Computed values

antiperovskite La3AlC | HSE06 | theoretical electronic band gap 0.0 eV
Ta4W (R-3m) | r²SCAN+rVV10 | density of states within about 0.2 eV of the Fermi energy 0.984 states/eV per atom